Simulation summary

According to r²SCAN+D3(BJ)+SOC, a neutral C antisite on the N site (site 3 of 4) in Hf2Zr5C3N4 in Cm, monoclinic (42-atom supercell, referenced to the pure elements) (remark: doubtful: it includes the strain energy of another functional's geometry) has a formation energy of 1.49 eV.
According to PET-OMat-S (machine-learned potential), a neutral Cr antisite on the Al site (next to 12 Al) in CrAl7 in Fm-3m, cubic (supercell of 32 atoms, under aluminum-rich conditions) has a formation energy of -0.86 eV.